Calculated properties

originally adsorbate-free amorphous InGaZnO4 following oxygen-to-chlorine exchange (6.0 O removed per nm², 2 Cl added per O removed), 1.16 nm² cell; r2SCAN+rVV10 (remark: a rebuilt layer, which a real surface needn't reach; from a provisional projection; one patch of a glass that a learned potential made); mean ICOHP of the intact back bonds to O before the modification (surface In bonded to 1 Cl of the added atoms) -4.15 eV; mean ICOHP of the intact back bonds to O after the modification (surface In bonded to 1 Cl of the added atoms) -4.14 eV
hydroxylated monoclinic HfO2(-111), with 2.3 terminal OH and 2.3 bridging OH per nm², after replacing 4.6 OH per nm² by F, 1.31 nm² cell; r2SCAN+rVV10 (remark: from a provisional projection); mean ICOHP of the intact back bonds to O before the modification (surface Hf bonded to 1 F of the added atoms) -4.42 eV; mean ICOHP of the intact back bonds to O after the modification (surface Hf bonded to 1 F of the added atoms) -4.42 eV
initially clean rutile TiO2(110) with 0.9 O atoms per nm² each replaced by 2 Br atoms, 1.15 nm² cell; r2SCAN+rVV10 (remark: a rebuilt layer, which a real surface needn't reach; from a provisional projection; sensitive to the slab's thickness); mean ICOHP of the intact back bonds to O before the modification (surface Ti bonded to 1 Br of the added atoms) -3.94 eV; mean ICOHP of the intact back bonds to O after the modification (surface Ti bonded to 1 Br of the added atoms) -4.34 eV